Calculated properties

Q: What does HISS give for an interstitial H defect in the near-interface region of an amorphous HfO2/monolayer WSe2 stack (interface 2, 0.4 Å deep in monolayer WSe2, binds 1 O when in charge state +1 and 1 Hf when in charge state -1) (remark: one site in one model; a metastable level in HSE06; the same calculation in HSE06 missed its lab check)?
A: The transition level above valence band of monolayer WSe2 (0/-1) is 0.82 eV.

Task: estimate the harmonic transition-state theory on rev-vdW-DF2 result for the Si2H6* → SiH3SiH2* + H* step on Ni/Si-terminated NiSi(111) carrying 0.6 preadsorbed 1,4-diisopropyl-1,4-diazabutadiene (iPr-dad) ligands per nm² (1.54 nm² cell, iPr-dad: 1,4-diisopropyl-1,4-diazabutadiene) (remark: this method missed its lab check on clean surfaces' barriers).
Answer: log10 of the backward rate constant in s⁻¹ (300 °C, per site at unit coverages) 1.2 and log10 of the reaction probability per collision from the gas (300 °C, if the layer doesn't block it) -0.2

Task: estimate the harmonic transition-state theory on rev-vdW-DF2 result for cyclo[C(CH)CCHCHCH]* -> cyclo[C(CH)CCCHCH]* + H* on Al-terminated Ni2Al3(10-11) (remark: this method missed its lab check on barriers).
Answer: log10 of the forward rate constant in s⁻¹ (200 °C) 1.0, log10 of the forward rate constant in s⁻¹ (300 °C) 3.1, log10 of the forward rate constant in s⁻¹ (400 °C) 4.6 and log10 of the backward rate constant in s⁻¹ (300 °C, per site at unit coverages) 2.3

Task: estimate the r²SCAN on HSE06 geometries result for F on O's site next to Ti on Hf's site in HfSiO4 [I41/amd] (charge -1, spin 1, about Cs symmetry, nucleus: Ti with 7 O at 2.11 to 2.36 Å, part of the defect and with the most spin) (remark: transition-metal guests' couplings missed their lab check; the orbital term is left out, and may be large; in a test radical the isotropic part was over 25% off the all-electron value).
Answer: axial ⁴⁷Ti hyperfine coupling b (A∥ = a + 2b) -4.69 MHz

Q: What does LAK with a full core hole on r²SCAN geometries give for an O atom (neighbours Zn at 1.93 Å (which has 3 O), Zn at 1.94 Å (4 O), Zn at 2.01 Å (4 O), Zn at 2.13 Å (4 O); 1.95 Å from the defect) at an O vacancy (charge +2; the missing O was bonded to 4 Zn; nearest metals Zn at 2.1 Å, Zn at 2.4 Å, Zn at 2.5 Å, Zn at 3.1 Å and Zn at 3.2 Å) in amorphous oxide of In and Zn in the atomic ratio 1:5 (remark: such values missed their lab check; a learned potential made the glass; includes a lasting rearrangement of the glass)?
A: The shift of the onset of the O K-edge absorption (relative to the same atom without the defect) is 0.24 eV and the shift of the centroid of the O K-edge absorption (relative to the same atom without the defect) is -0.40 eV.

Task: estimate the r²SCAN on HSE06 geometries result for the Al–Nb complex (Al(Hf)–Nb(Hf)) in monoclinic HfO2 (charge -1, spin 1/2, about C1 symmetry, nucleus: O with 1 Al at 2.10 Å, 2 Hf at 2.15 to 2.35 Å and 1 Nb at 2.24 Å, 2.24 Å from the atom with the most spin).
Answer: net spin on the atom (in its Voronoi cell) 0.024 electrons

Q: What does BEEF-vdW on rescaled rev-vdW-DF2 geometries give for a layer of H adatoms on Rh(100) (15.5 at./nm² of H) (remark: the same calculation in rev-vdW-DF2 missed its lab check on pure metals)?
A: The mean adsorption energy per H atom (H taken from gaseous ½ H2, negative if exothermic) is -0.25 eV.

Task: estimate the r²SCAN on PBEsol geometries result for W randomly substituted for Rh in cubic AlRh [Pm-3m, #221] (concentration 6% on the rhodium sublattice, 2.8 per 100 sites overall).
Answer: density of states at the Fermi level 0.22 states/(eV atom)

Task: estimate the HSE06 result for one F atom replacing one O atom in a-InGaZnO4 cooled at a rate of 3 K ps⁻¹ (O site coordinated by one Ga (1.85 Å), one Zn (1.96 Å) and two In (2.16, 2.38 Å) in the pristine host) (remark: a learned potential made the glass; not checked against measurements; one site in one model).
Answer: Fermi level, counted upwards from the conduction band minimum, at which the ion takes two electrons and parts into a neutral O vacancy and a distant ion (charge +1) 0.27 eV

Q: What does HSE06 give for F on O's site next to N on O's site in cubic Y2O3 [Ia-3] (charge +1, spin 1/2, about C1 symmetry, nucleus: O with 4 Y at 2.26 to 2.30 Å, 2.95 Å from the atom with the most spin)?
A: The net p spin on the atom (in its PAW sphere) is 0.017 electrons.

Task: estimate the r²SCAN+rVV10 on rescaled r²SCAN geometries result for O in an interstitial position (O(i)) in hexagonal NbN [P-6m2, #187] (O incorporated from H2O with loss of H2, at its preferred site coordinated to 3 Nb and 6 N) (remark: not checked against measurements).
Answer: solution energy (without zero-point energy) 2.56 eV and solution energy (with zero-point energy from r2SCAN) 2.39 eV

Q: What does LDA give for a (110) superlattice of perovskite SrTiO3 and SrZrO3 (2 and 2 cation planes in turn, stress-free, space group Pc, pseudocubic axes a ≤ b) (remark: the same calculation in PBEsol on the r2SCAN+rVV10 structure missed its lab check)?
A: The optical permittivity along a is 5.30, the optical permittivity along b is 5.30 and the optical permittivity along c is 5.03.

Task: estimate the HISS result for vanadium (V, which isn't a vacancy) on Si's site next to a vacancy of C in 4H-SiC [P63mc] (on the hexagonal site of C and the hexagonal site of Si, net spin 2 μB at charge +1 and 1 μB at charge 0) (remark: the spin is unsure; such values missed their lab check).
Answer: emission width at 0 K (electron capture at charge +1) 0.37 eV and emission width at 0 K (hole capture at charge 0) 0.41 eV

Q: What does HSE06 give for the Nb–Y complex (Nb(Zr)–Y(Zr)) in monoclinic ZrO2 [P21/c, #14] (charge +1, spin 1/2, about C1 symmetry, nucleus: Zr with 7 O at 2.07 to 2.19 Å, 2.19 Å from the atom with the most spin) (remark: the isotropic part is numerically unsure by about 3 MHz; the isotropic part lacks core polarization)?
A: The principal ⁹¹Zr hyperfine value (smallest in size) is 9.25 MHz, the principal ⁹¹Zr hyperfine value (middle in size) is 10.2 MHz and the principal ⁹¹Zr hyperfine value (largest in size) is 11.4 MHz.

Q: What does PBEsol on HSE06 geometries give for Ge on Al's site next to N on O's site in alpha-Al2O3 [R-3c] (charge +1, spin 1/2, about C1 symmetry, nucleus: Al with 5 O at 1.82 to 1.98 Å and 1 N at 2.05 Å, 2.05 Å from the atom with the most spin) (remark: the isotropic part lacks core polarization)?
A: The isotropic ²⁷Al hyperfine coupling a is -3.08 MHz and the axial ²⁷Al hyperfine coupling b (A∥ = a + 2b) is 2.32 MHz.

Q: What does r²SCAN give for a Zn atom (bonded to 4 O; 3.94 Å from the defect) at an O vacancy holding one H (charge +1; as H on metal; the missing O was bonded to 3 In and 1 Zn; nearest metals In at 2.3 Å, In at 2.4 Å, In at 2.4 Å, Zn at 2.7 Å and In at 2.9 Å) in amorphous In-Zn oxide (In:Zn = 2:1) (remark: not checked against measurements; a learned potential made the glass; the structure isn't a minimum in HSE06; includes a lasting rearrangement of the glass; without the cell's charged background, about 0.2 eV higher per unit of positive charge; with the core hole its sign may differ)?
A: The initial-state Zn 1s binding-energy shift (relative to its element's mean in the defect-free film) is 0.39 eV and the initial-state Zn 1s binding-energy shift (relative to the same atom without the defect) is -0.13 eV.

Q: What does HSE06 on r²SCAN geometries give for an O atom (bonded to 1 Ga and 3 Zn at 1.87 to 2.14 Å) in amorphous Ga-Zn oxide (Ga:Zn = 1:5) (defect-free, quenched sample 5) (remark: such values missed their lab check; a learned potential made the glass)?
A: The quadrupole coupling C_Q of ¹⁷O is 2.37 MHz.

Q: What does r²SCAN+rVV10 give for an individual Cu adatom on Au(111) at +3% (tensile) in-plane biaxial strain (remark: not checked against measurements)?
A: The hopping diffusion barrier in the easiest direction is 0.108 eV and the barrier for exchange with a surface atom is 0.460 eV.

Q: What does HSE06-D3(BJ)//r²SCAN+rVV10 give for the reaction Zr* + 4 F* + 2 N2H4(g) → Zr vacancy + ZrF4(N2H4)2(g) at a top Zr atom (originally bonded to 6 F) on β-ZrF4(100) surface (1.54 nm² supercell) (remark: not checked against measurements)?
A: The overall reaction energy per atom removed is 1.05 eV.

Q: What does PBEsol give for a single Ga adatom on Si(100)-(2×1):H (1 H per Si dimer atom) (remark: the same calculation in r2SCAN+rVV10 missed its lab check on barriers)?
A: The hopping diffusion barrier in the easiest direction is 0.026 eV and the hopping diffusion barrier in the second easiest direction is 0.374 eV.

Q: What does r²SCAN-D4/SMD//B3LYP-D4 give for the aqueous cleavage of the Si-Ge bond of SiH(OH)2-GeH3 (a cluster model of SiGe) by HF2⁻ with NH4⁺ (3 further explicit waters, etchant at 1 mol/L, its parts already together, associative path) (remark: this method missed its lab check; ωB97M-V's barriers for Ge and SiGe are far above those from measured etch rates)?
A: The Gibbs energy barrier at 25 °C (largest rise from the reactants or any minimum reached first) is 46.0 kJ/mol and the log10 of the Eyring rate per bond in s⁻¹ (25 °C, 1 mol/L of preassociated etchant) is 4.7.

Q: What does one-shot HSE06 on r²SCAN+rVV10 orbitals and geometries give for an m-Hf0.5Zr0.5O2 (110) slab in vacuum (P21/c, 8 cation layers) (cations ordered in alternating Hf and Zr planes, 1 NH3 per surface, in-plane cell area 38 Å²) (remark: not checked against measurements)?
A: The surface energy (mean of both faces, relative to the crystal and free NH3 at 0 K) is 0.90 J/m2, the energy relative to the bulk monoclinic (P21/c) phase and free NH3 at 0 K is 269.2 meV per cation, the energy of the crystal that it was cut from relative to the bulk monoclinic (P21/c) phase is 0.1 meV per cation and the energy change from the bare film (per NH3 taken up, negative if favorable) is -1.288 eV.

Q: What does r²SCAN on r²SCAN+rVV10 geometries give for an N atom (in C2H6N; bonded to 2 C, and to Ti of the surface) of the adsorbed product of the step ZrCp(NMe2)3 → Zr(C5H5)(NMe2)2* + NMe2* on bare TiN(100) (coverage 0.86 per nm²) (remark: the program warned about the relaxation's electronic state; the product may have lower forms)?
A: The Bader charge of N (ground state) is -1.23 e.

Q: What does HSE06 on r²SCAN+rVV10 geometries give for La-doped tetragonal (P42/nmc) HfO2 with La on 6.25% of cation sites and compensating vacancies on 1.56% of O sites (on a (111) polar-phase template at 0% epitaxial strain, in its own energetically favored orientation, one Hf30La2O63 quasirandom configuration) (remark: not checked against measurements; the tetragonal cell is distorted, and is tetragonal only on average)?
A: The highest filled level relative to the polar Pca21 film's (aligned at the anions) is 0.01 eV and the lowest empty level relative to the polar Pca21 film's (aligned at the anions) is 0.75 eV.

Task: estimate the harmonic transition-state theory on r²SCAN+rVV10//rev-vdW-DF2 result for loss of one F atom from adsorbed AlFI2 to the surface, forming AlI2* and F*, on Al-terminated NiAl(100) (remark: the same calculation in rev-vdW-DF2 missed its lab check on barriers).
Answer: log10 of the forward rate constant in s⁻¹ (200 °C) 7.4, log10 of the forward rate constant in s⁻¹ (300 °C) 8.3, log10 of the forward rate constant in s⁻¹ (400 °C) 8.9 and log10 of the reaction probability per collision from the gas (300 °C) 0.0

Q: What does PBEsol on r²SCAN geometries give for molybdenum interstitial in amorphous Ge2As3Se5 (charge state +1, E_F at midgap, averaged over the lowest-energy site of each cell) (remark: not checked against measurements; a learned potential made the glass; the guest binds to a flaw of the glass in some cells)?
A: The solution energy (against bulk Mo) is 0.81 eV and the solution energy (against a free Mo atom) is -6.31 eV.

Q: What does r²SCAN+rVV10 give for the reaction CH3(g) + H* → CH4(g) (abstraction by a radical) at a surface N adatom on InN(0001)-2×2, N adatom structure, H-covered (1.30 nm² supercell) (remark: an electron probably moves on adsorption; the surface has already gained unpaired spins)?
A: The zero-point correction to the activation barrier (from the adsorbed state) is -0.14 eV and the zero-point correction to the adsorption energy before reaction is 0.11 eV.

Task: estimate the HSE06 on r²SCAN geometries result for a Zn atom (bonded to 4 O at 1.95 to 2.05 Å) (the 3rd highest in coupling of 3 such) in amorphous In-Ga-Zn-O (In:Ga:Zn = 1:1:4) (no defects, quench #5) (remark: such values missed their lab check; a learned potential made the glass).
Answer: quadrupole coupling C_Q of ⁶⁷Zn -16.3 MHz

Task: estimate the B2GP-PLYP-D3(BJ)//ωB97X-D3(BJ) result for the ionizing collision of an electron with a free AsH2(NiPr2) molecule producing AsH(NiPr2) + H⁺ + 2e (remark: not checked against measurements).
Answer: thermochemical threshold energy at 0 K 16.23 eV

Task: estimate the PBEsol on r²SCAN+rVV10 geometries result for a 180° domain wall on (21-30) in wurtzite-type AlN containing an Al vacancy (kinked IDB*, kink spacing 2½ cells, migrating by kink motion, charge state -3, one defect per 123 Å² of wall) (remark: not checked against measurements; the wall is held partway through a step, so it depends on the defects' spacing; uncorrected for its images' field, which can attract the wall).
Answer: binding energy to the wall (positive if they attract) 0.750 eV

Task: estimate the r²SCAN+rVV10 result for a Cl atom (in Cl2HSi; bonded to Si, and to La of the surface; one of 2 alike) of reacted SiHCl3 (split into Cl2HSi (on La and O) and Cl (on La)) on bare hexagonal La2O3(0001) (coverage 0.83 per nm²) (remark: other products may be lower).
Answer: bond length Cl-Si 2.08 Å, bond length Cl-La (to the surface) 3.28 Å and height above the adsorbate-free surface's top heavy atom 2.7 Å

Q: What does HSE06 give for Co on Ti's site in tetragonal SrTiO3 [I4/mcm] (net spin 3 μB at charge 0 and 4 μB at charge -1, in a metastable form at charge 0) (remark: depends on the cell's size; may include a distortion of the host itself; such barriers missed their lab check, and real ones can be far lower)?
A: The classical capture barrier from the configuration-coordinate curves (electron capture at charge 0) is 0.49 eV.